DFT results

Within ωB97M(2)//PBE0-D3(BJ), the gas-phase reaction Co(EtCp)2 → Co(EtCp)(CH3) + cyclo[C(CH2)CHCHCHCH] (remark: not checked against measurements; far from the other functionals; a ground state's spin is unsure) is found to have a reaction enthalpy at 298 K of 396.9 kJ/mol.